Computed values

the gas-phase reaction Hf(OiPr)4 + HF → HfF(OiPr)3 + iPrOH / transition-state theory on ωB97M(2)//PBE0-D3(BJ) (remark: not checked against measurements; the saddle lies below the separated products; the reactants first form a complex; the barrier from the reactants' complex may be much higher) / lg(k′/s⁻¹) at 200 °C and 100 Pa coreactant partial pressure, pseudo-first-order 5.7 / lg(k′/s⁻¹) at 300 °C and 100 Pa coreactant partial pressure, pseudo-first-order 4.9 / lg(k′/s⁻¹) at 400 °C and 100 Pa coreactant partial pressure, pseudo-first-order 4.4